Computed values

According to HSE06 on r2SCAN geometries, an O atom (bonded to 2 In and 2 Zn; 3.77 Å from the defect) at interstitial H (charge -1; as a hydroxyl; nearest metals Ga at 2.2 Å, In at 2.5 Å, Zn at 2.6 Å, Ga at 2.7 Å and Ga at 2.8 Å) in amorphous phase of InGaZnO4 (3 K/ps quench) (remark: such values missed their lab check; a learned potential made the glass; it may ionize in a larger cell; metals trap two of the electrons, and in HSE06 such forms are almost never as stable as charge +1; includes a lasting rearrangement of the glass; the sign means little, as η is near 1) has a C_Q (e²qQ/h) of ¹⁷O of -3.08 MHz.